Calculated properties

| Formula | Space group | Method | Computed band gap [eV] |
|---|---|---|---|
| monoclinic La2Pb2SO3Cl2 | Pm | hybrid DFT (HSE06) | 3.62 |